When ordered LaYP0.5Sb0.5Bi in P2/m (under biaxial strain of -2.4% in the (100) plane) is calculated with PET-MAD-S 1.6 (machine-learned potential), the lowest optical phonon at the zone centre (negative if imaginary) is 51.47 cm⁻¹.